SiC [F-43m], in tension along [221], other stresses relaxed
functional: DFT-r2SCAN
d_min(Si–C) at peak stress (neighbor pairs of the unstrained lattice): 1.87 Å
longest Si-C distance at maximum stress among pairs that are neighbours in the undeformed lattice: 2.23 Å